First-principles data

An O atom (of a hydroxyl; neighbours In at 2.12 Å (which has 5 O), Zn at 2.19 Å (5 O), In at 2.32 Å (5 O); H at 0.967 Å; 0.97 Å from the defect) at interstitial H (charge -1; as a hydroxyl; nearest metals Zn at 2.4 Å, In at 2.7 Å, Zn at 2.8 Å, In at 2.9 Å and In at 2.9 Å) in amorphous InGaZnO4 of low density (5.24 g/cm³) was studied in HSE06 ΔSCF on r2SCAN geometries (remark: a learned potential made the glass; it may ionize in a larger cell; metals trap two of the electrons, and in HSE06 such forms are almost never as stable as charge +1; without the cell's charged background, about 0.2 eV higher per unit of positive charge), where its EB(O 1s) − ⟨EB(O 1s, defect-free film)⟩ equals 1.36 eV.